iridium(IV) oxide (IrO$_{2}$) (P4$_{2}$/mnm), Cr$_{i}$ / r²SCAN / Bader charge on Cr 1.61 e / atomic magnetic moment of chromium 2.09 μB / trace of the relaxation volume tensor 12.4 Å^3 / nearest Cr–O separation 1.88 Å